DFT results

We ran rev-vdW-DF2 on the band of the O-C stretch of CH3 bonded to O (mixed with the skeletal bend at Si bonded to C and three O; Si-O stretch of O bonded to C and Si; the higher in wavenumber of 2 such; one mode per cell) at the reacting site after the step O-H* + SiPh(OMe)3 → O-SiPh(OMe)2* + MeOH on a-SiO₂ (4.1 OH/nm²) (in-plane cell area of 1.5 nm²) (remark: not checked against measurements; one small patch, and a learned potential made the glass; the product may have lower forms) and found that its out-of-plane IR intensity per cell is 67 km/mol.
We ran rev-vdW-DF2 on O adatom on Ir(111) precovered with 9.7 O atoms per nm² (in-plane cell area 1.03 nm²) (remark: the search may have missed a lower arrangement of the layer) and found that its d_min(O–Ir), adsorbate O to surface Ir is 2.02 angstrom.
We ran r2SCAN+rVV10 on tetragonal (P42/nmc) Hf0.5Zr0.5O2 with Ge on 6.25% of the cation sites and uncompensated vacancies on 3.12% of the O sites (stress-free, one quasi-random Hf15Zr15Ge2O62 cell) and found that its CN_eff(Ge) is 3.1, its mean bond length at Ge sites is 1.960 angstrom, its CN_eff(Hf) is 6.3, its mean bond length at Hf sites is 2.124 angstrom, its CN_eff(Zr) is 6.6 and its mean bond length at Zr sites is 2.141 angstrom.
We ran transition-state theory on RPBE on an isolated Ru adatom on Co(101̄0) (remark: the same calculation in r2SCAN+rVV10 missed its lab check on barriers; the prefactor is assumed, and may be tenfold off) and found that its exchange rate per path with a surface atom at 25 °C is 0.00013 s⁻¹, its exchange rate per path with a surface atom at 100 °C is 0.24 s⁻¹, its exchange rate per path with a surface atom at 250 °C is 1300 s⁻¹ and its exchange rate per path with a surface atom at 400 °C is 160000 s⁻¹.
When the reaction Si-CH3 + HF → Si-F + CH4 of one molecule with one Si-CH3 bond in amorphous organosilicate dielectric (SiCOH) averaging 0.33 methyl groups per silicon atom (simulated as Si₃₀C₁₀O₅₅H₃₀) (minimum over the sampled bonds of this type) is calculated with PBE0-D3(BJ) on r2SCAN+rVV10 geometries (remark: barely checked against measurements; the glass is a bond-switching model; probably about 0.2 eV too low, to judge by coupled cluster on molecules), the ETS (vs. free gas + empty glass) is 1.38 eV.
We ran scalar-relativistic Hartree-Fock on an isolated neutral Mg–Sn atom pair (CM-frame energies, classical scattering off the repulsive wall of the lowest electronic state found) (remark: not checked against measurements) and found that its σm at 100 eV is 3.80 Å², its σm at 300 eV is 2.28 Å², its σm at 1000 eV is 1.12 Å² and its σm at 3000 eV is 0.531 Å².
We ran r²SCAN on a dangling bond on an As atom back-bonded to two Ga atoms close to the As-terminated GaAs(001)/Al₂O₃ interface (0.7 Å into the GaAs from interface 1, the upper As-terminated (001) face of GaAs against Al2O3, total charge 0, reaction: among the atoms of As• + H2O, a step that breaks O-H and forms As-H and Al-O) (remark: one path at one site in one model; a more direct path may be much lower; the reactants have a lower arrangement; not checked against measurements) and found that its forward energy barrier is 0.36 eV.
When substitutional fluorine on the oxygen site complexed with a hydrogen interstitial defect in cubic yttrium sesquioxide (space group No. 206) (most stable configuration of each charge state) is calculated with DD-r2SCAN (remark: the pair may not be bound; not checked against measurements), the lowest principal value of the elastic dipole tensor for q = +2, EF = E_VBM (positive = expansive) is 2.3 eV, the middle of the three eigenvalues of the elastic dipole P, charge state q = +2, Fermi level pinned at the VBM, P > 0 for expansion is 4.7 eV and the largest elastic dipole eigenvalue at charge +2, Fermi energy at the valence-band maximum (positive if the lattice expands) is 6.2 eV.
We ran rev-vdW-DF2 on MoI₄(ads) on Mo(321) (remark: this method missed its lab check; some starts fell apart, so it may be short-lived) and found that its E_ads (negative if bound) is -6.91 eV and its ΔEf (vs. Mo(s), HI(g), H₂(g)) is -7.85 eV.
We ran harmonic transition-state theory on rev-vdW-DF2 on the reaction Al(C2H5)2(acac)* → Al(C2H5)(acac)* + C2H5* on Al/Rh-terminated RhAl(110) (acac: acetylacetonate) (remark: this method missed its lab check on barriers; DFT didn't follow the whole path) and found that its log10 kf(200 °C) in s⁻¹ is 8.0, its log10 kf(300 °C) in s⁻¹ is 8.7, its log10 kf(400 °C) in s⁻¹ is 9.2, its log10(k_rev/s⁻¹) at 300 °C, per site at unit coverages is 4.6 and its log10 of the fraction of gas-phase collisions with the surface that lead to reaction at 300 °C is 0.0.
When the reaction N-H* + AlMe3 → N-AlMe2* + CH4 (AlMe3 = trimethylaluminium) on a-Si₃N₄ with 4.3 NH₂/nm² and 4.3 NH/nm² (A = 1.16 nm² per cell) is calculated with ωB97M-V//r2SCAN+rVV10 (remark: not checked against measurements; its edge-sharing tetrahedra may be unusually reactive; one patch of a glass that a learned potential made; the slab has a lower form), the reaction energy from the separated reactants to the adsorbed products is -1.68 eV, the reaction energy between isolated reactants and isolated products is -1.47 eV, the reaction energy between isolated reactants and isolated products, surface annealed is -2.29 eV and the E_des of the gaseous product is 0.20 eV.
When the elementary step RhCl₃* + * → RhCl₂* + Cl* on Rh(211) is calculated with optB88-vdW//rev-vdW-DF2 (remark: this method puts whole depositions too far uphill), the ΔrE for separately adsorbed species is -0.44 eV.
When an isolated neutral Zn–Pt atom pair (head-on approach along the lowest potential curve found, at the stated c.m. energy) is calculated with scalar-relativistic ωB97M-V (remark: not checked against measurements), the closest-approach distance at 300 eV is 0.888 angstrom, the closest-approach distance at 1000 eV is 0.663 angstrom and the closest-approach distance at 3000 eV is 0.4898 angstrom.
We ran optB88-vdW//r2SCAN+rVV10 on the reaction Hf(NMe2)4 → C8H23HfN4* + H* (by C-H scission; Hf(NMe2)4 = tetrakis(dimethylamido)hafnium) at a full inhibitor layer of diethyl sulfide (bound by Et2S → C2H5S* + C2H5*; 2.7 per nm²), less one molecule per cell, on bare W(110) (1.48 nm² cell) (remark: not checked against measurements; the inhibitors move aside, over an unknown barrier) and found that its reaction energy from the separated reactants to the adsorbed products is -1.23 eV.
When the gas-phase reaction GaCl2(NiPr2) → GaHCl2 + iPrN=CMe2 is calculated with PBE0-D3(BJ), the transition-state imaginary wavenumber (magnitude) is 753 1/cm, the breaking C-H bond length in the transition state is 1.623 angstrom, the breaking Ga-N bond length in the transition state is 1.949 angstrom and the TS Ga-H bond distance (bond being made) is 1.687 angstrom.
When an S atom (in CH3S; bonded to C, and to 2 Ru of the surface) of reacted MeSH (split into CH3S (on Ru) and H (on Ru)) on bare RuAl(110) surface (θ = 1.00 nm⁻²) is calculated with r2SCAN on r2SCAN+rVV10 geometries (remark: other products may be lower), the Bader effective charge of sulfur in the ground state is -0.31 e, the Q_Bader of S (final state, incl. core-hole charge) is -0.33 e and the screening electrons gained by the adsorbate with the core hole (Bader count, which overstates charge transfer) is 0.81.
When the H₂SO₄-promoted aqueous-phase hydrolysis of the Si-O linkage in the SiF₃-OSi(OH)₃ cluster representing SiO₂ (with 3 extra water molecules treated explicitly, 1 mol L⁻¹ preassembled etchant, via an associative pathway) is calculated with PBE0-D3(BJ)/SMD//B3LYP-D4 (remark: this method missed its lab check; the vibrations don't confirm a saddle), the Gibbs free energy change at 25 °C on going from the separated reactants to transition state 4 (breaking of the Si-O bond) is 43.5 kJ/mol.
When AlMe2(OiPr) adsorbed on bare CoSi2(111), ending in a Si-Co-Si trilayer (coverage 0.91 per nm², intact) is calculated with rev-vdW-DF2 (remark: at best metastable, as a reacted form is lower in r2SCAN+rVV10), the d_min(O_ads-Si_surf) is 1.75 angstrom.
When wurtzite ZnO with Li on 8.33% of the cation sites and Ga on 8.33% of the cation sites (stress-free, one quasi-random Zn40Li4Ga4O48 cell, uniform polarization reversal through the layered hexagonal structure) is calculated with LDA (remark: the same calculation in r2SCAN+rVV10 missed its lab check; real films switch at far lower fields), the theoretical intrinsic coercivity from the steepest slope of the polarization-reversal path, forward is 15.3 MV/cm and the theoretical intrinsic coercivity from the steepest slope of the polarization-reversal path, backward is 14.3 MV/cm.
When the gas-phase reaction GaMe2(hmds) → GaMe2 + hmds (hmds: bis(trimethylsilyl)amido) is calculated with PBE0-D3(BJ) (remark: not checked against measurements), the bond dissociation energy at 298 K (as an enthalpy) is 390.1 kJ/mol and the reaction entropy at 298 K and 1 bar is 215 J/(mol K).
We ran PBE0-D3(BJ)//ωB97X-D3(BJ) on the exchange reaction BBr₃(g) + SiH₃N(CH₃)₂(g) → BBr₂N(CH₃)₂(g) + SiH₃Br(g) (remark: not checked against measurements) and found that its heat of reaction ΔH at 298 K is -119.2 kJ/mol.
When an O atom (bonded to 3 Ga at 1.89 to 1.98 Å) in amorphous indium gallium zinc oxide with an atomic ratio of In:Ga:Zn = 1:2:1 (non-defective cell, melt-quench realization 3) is calculated with r2SCAN with semicore states (remark: such values missed their lab check; a learned potential made the glass), the ¹⁷O quadrupole coupling C_Q (eQV_zz/h) is 4.48 MHz.
We ran PBEsol on rescaled r2SCAN geometries on C bound to the Ti vacancy in titanium trialuminide (space group No. 139) (C adjacent to 4 Al and 1 Ti) (remark: not checked against measurements; a site further from the vacancy may bind it more) and found that its binding energy of interstitial carbon to the vacancy excluding ZPE (positive for attraction) is -0.48 eV and its C–vacancy binding energy (relative to interstitial C, positive for attraction, with r2SCAN ZPE correction) is -0.47 eV.
When an O atom (bonded to 1 In, 2 Ga and 1 Zn at 1.84 to 2.26 Å) in a-InGaZnO₄ cooled at a rate of 3 × 10¹² K/s (non-defective cell, melt-quench realization 7) is calculated with r2SCAN with semicore states (remark: such values missed their lab check; a learned potential made the glass), the ¹⁷O quadrupole coupling C_Q (eQV_zz/h) is 2.06 MHz.